crystal & system & functional & remark & Co-N bond length in the transition state (breaking bond) [Å] & abs(ν_imag) at the TS, rigid slab [cm^-1] & q_ads(TS), net Bader charge [e] & ZPE difference between transition state and initial state [eV] \\
\hline
reaction Co(iPr-amd)2* → Co(iPr-amd)* + iPr-amd* on Si-terminated CoSi2(111) precovered with 4.0 CH3 per nm² & 1.49 nm² cell, iPr-amd: N,N'-diisopropylacetamidinate & rev-vdW-DF2 & the surface itself rearranges; the program warned about an electronic state; a lower path may have been missed; DFT didn't follow the whole path & 2.78 & 30 & -0.70 & 0.05 \\